Calculated properties

Rb2MnHgCl6 [Fm-3m], (100) surface, 10.8 Å film by LDA (remark: not the ground state) => largest single-site spin moment (m_max) 4.493 μB